First-principles data

compound & symmetry & case & method & remark & result \\
\hline
cubic GaP (gallium phosphide) & F-43m & pure-edge Lomer dislocation with b = a/2⟨110⟩, Burgers vector 1/2⟨110⟩, line along ⟨110⟩, glide plane (001), core structure: 5/7 ring, dipole array with cores 19 Å apart & dielectric-dependent r2SCAN hybrid on r2SCAN geometries & not checked against measurements; the crystal between the cell's cores is strongly sheared & line energy (core and elastic parts, mean of the Ga and P cores) 1.227 eV/Å \\
cubic BP (boron phosphide) & F-43m & 90-degree Shockley partial, Burgers vector 1/6⟨112⟩, line along ⟨110⟩, glide plane (111), core structure: glide set, with the double-period reconstruction, dipole array with cores 16 Å apart & dielectric-dependent r2SCAN hybrid on r2SCAN geometries & not checked against measurements & line energy (core, elastic and stacking fault parts, mean of the B and P cores) 1.102 eV/Å \\
cubic ZnTe (zinc telluride) & F-43m & 90-degree Shockley partial, Burgers vector 1/6⟨112⟩, line along ⟨110⟩, glide plane (111), core structure: glide set, unreconstructed, dipole array with cores 20 Å apart & dielectric-dependent r2SCAN hybrid on r2SCAN geometries & not checked against measurements & line energy (core, elastic and stacking fault parts, mean of the Te and Zn cores) 0.456 eV/Å \\
cubic Ir (iridium) & Fm-3m & 60° 1/2⟨110⟩ dislocation, slip vector 1/2⟨110⟩ on (111), line sense along ⟨110⟩, dipole configuration with 24 Å between the two cores & GGA-PBEsol & not checked against measurements & line energy (core and elastic parts) 2.120 eV/Å; prelogarithmic elastic factor 1.089 eV/Å; excess volume per unit length 2.8 Å³/Å \\
ZnO & P63mc & threading mixed (a+c) dislocation, Burgers vector 1/3⟨11-23⟩, line along [0001], glide plane (1-100), lowest core structure found, dipole array with cores 17 Å apart & dielectric-dependent r2SCAN hybrid on r2SCAN geometries & not checked against measurements; the lowest core is split in two, so its energy depends on the cell & line energy (core and elastic parts, mean of two unlike cores) 1.777 eV/Å \\
cubic GaSb (gallium antimonide) & F-43m & undissociated 60° dislocation, Burgers vector 1/2⟨110⟩, line along ⟨110⟩, glide plane (111), core structure: Ga core: glide set, with a 5/7 ring and a single period; Sb core: glide set, with a 5/7 ring and its core atoms paired along the line, dipole array with cores 21 Å apart & HSE06 on r2SCAN geometries & not checked against measurements & line energy (core and elastic parts, mean of the Ga and Sb cores) 0.798 eV/Å \\
Si & Fd-3m & Lomer edge dislocation, Burgers vector 1/2⟨110⟩, line along ⟨110⟩, glide plane (001), core structure: 5/7 ring, dipole array with cores 19 Å apart & HSE06 on r2SCAN geometries & not checked against measurements; the crystal between the cell's cores is strongly sheared & line energy (core and elastic parts) 1.163 eV/Å \\
cubic Ag (silver) & Fm-3m & 60° 1/2⟨110⟩ dislocation, slip vector 1/2⟨110⟩ on (111), line sense along ⟨110⟩, dipole configuration with 25 Å between the two cores & RPBE on PBEsol geometries & not checked against measurements & line energy (core and elastic parts) 0.309 eV/Å \\
hexagonal InN (indium nitride) & P63mc & basal Shockley partial with an angle of 30° between its Burgers vector and line direction, Burgers vector 1/3⟨1-100⟩, line along ⟨11-20⟩, glide plane (0001), core structure: glide set, unreconstructed, dipole array with cores 17 Å apart & LAK on r2SCAN geometries & not checked against measurements; the cell has little or no gap, so it may not be converged & line energy (core, elastic and stacking fault parts, mean of the In and N cores) 0.554 eV/Å \\
cubic AlP (aluminum phosphide) & F-43m & pure-edge Lomer dislocation with b = a/2⟨110⟩, Burgers vector 1/2⟨110⟩, line along ⟨110⟩, glide plane (001), core structure: 5/7 ring, dipole array with cores 19 Å apart & dielectric-dependent r2SCAN hybrid on r2SCAN geometries & not checked against measurements; the crystal between the cell's cores is strongly sheared & line energy (core and elastic parts, mean of the Al and P cores) 1.280 eV/Å \\
CdTe & F-43m & 30° Shockley partial, Burgers vector 1/6⟨112⟩, line along ⟨110⟩, glide plane (111), lowest core structure found, dipole array with cores 22 Å apart & HSE06 on r2SCAN geometries & not checked against measurements & line energy (core, elastic and stacking fault parts, mean of the Cd and Te cores) 0.206 eV/Å \\
cubic AlAs (aluminum arsenide) & F-43m & 30-degree Shockley partial, Burgers vector 1/6⟨112⟩, line along ⟨110⟩, glide plane (111), core structure: glide set, with its core atoms paired along the line, dipole array with cores 19 Å apart & dielectric-dependent r2SCAN hybrid on r2SCAN geometries & not checked against measurements & line energy (core, elastic and stacking fault parts, mean of the Al and As cores) 0.433 eV/Å \\
cubic W (tungsten) & Im-3m & screw dislocations with b = 1/2⟨111⟩, b = 1/2⟨111⟩, line direction ⟨111⟩, dislocation dipole array with core separation 24 Å & r2SCAN on PBEsol geometries & not checked against measurements & line energy (core and elastic parts) 1.592 eV/Å \\